With r2SCAN, we obtain for substitutional Sn on the W sublattice at the (211) twin boundary in C11b WSi2 (substituting for W 1.2 Å from the boundary plane, one solute atom per 0.85 nm²) (remark: not checked against measurements) an energy of the segregated solute minus that of the solute on a substitutional site in bulk WSi2 of -2.44 eV.